DFT results

Task: estimate the PBEsol result for ruthenium nickel silicide (RuNiSi2) in P4mm.
Answer: volume 12.2 Å^3/atom

Task: estimate the BEEF-vdW result for ruthenium oxide (RuO4) in C2/c.
Answer: volume 18.1 Å^3/atom

Task: estimate the HISS result for CaGe2Si2 in P63/mmc (remark: doubtful).
Answer: density of states within about 0.2 eV of the Fermi energy 0.238 states/eV per atom

Q: What does GLLB-SC give for MgZn2S2Se in Imm2?
A: The CBM effective mass is 0.21 m_e.

Q: What does PBEsol give for ordered Ge0.25Sn0.75O2 in C2/m?
A: The theoretical bandgap energy is 0.88 eV.

Task: estimate the PBEsol result for Pd3CuSn2 in P4/mmm.
Answer: single-crystal elastic constant C33 182.9 GPa, single-crystal elastic constant C44 30.93 GPa, direction-averaged Drude plasma frequency 5.899 eV, Drude plasma frequency for light polarized in the basal plane 6.124 eV, unscreened plasma frequency along c 5.421 eV and directionally averaged resistivity–mean free path product 10.15 10⁻¹⁶ Ω m²

Q: What does PET-OMAD-S (machine-learned potential) give for Al4P2AsSb in Amm2 (-0.75% biaxial strain in the (001) plane)?
A: The volume is 22.9 Å^3/atom.

Task: estimate the PBEsol result for RuPdGa2 intermetallic in P4/mmm.
Answer: wavenumber of the lowest-lying optical phonon at the Brillouin zone centre (negative if imaginary) 117.5 cm^-1

Task: estimate the LC-ωPBE result for F in R-3m (2 GPa) (remark: doubtful: the result may owe much to the strain of another method's geometry).
Answer: theoretical minimum direct band gap 11.77 eV

Task: estimate the HSE06 result for Sr2Zn4AlGaGe2 in Amm2.
Answer: density of states within about 0.2 eV of the Fermi energy 0.196 states/eV per atom

Task: estimate the SevenNet-0+D3(BJ) (machine-learned potential) result for GaB3As3Sb in P3m1.
Answer: B_0 107 GPa

Task: estimate the LAK result for tetragonal BiOBr in P4/nmm (remark: doubtful: it includes the strain energy of another functional's geometry).
Answer: enthalpy of formation -1.37 eV per atom
As measured, BiOBr (P4/nmm) has a formation enthalpy of -297 kJ/mol, or -1.03 eV/atom.

Task: estimate the PET-MAD-S 1.6+D3(BJ) (machine-learned potential) result for La3YTeSe3At4 in Cm.
Answer: G_VRH 4.25 GPa, Young's modulus E in the Hill approximation 11.87 GPa, highest phonon frequency at q = 0 for the cell used in the calculation 186.9 cm^-1 and ν (Hill average) 0.398

Q: What does HSE06 give for SrAlSn intermetallic in P-6m2?
A: The B_0 is 43 GPa.

Q: What does r2SCAN+D3(BJ)+SOC give for ordered InAs0.6Sb0.4 in R3m?
A: The volume is 30.7 Å^3/atom.

Q: What does PET-MAD-S 1.6+D3(BJ) (machine-learned potential) give for LiNbRhIn intermetallic in F-43m?
A: The polycrystalline longitudinal sound velocity is 5.161 km/s, the polycrystalline transverse sound velocity is 2.657 km/s and the Debye temperature derived from elastic moduli is 355.3 K.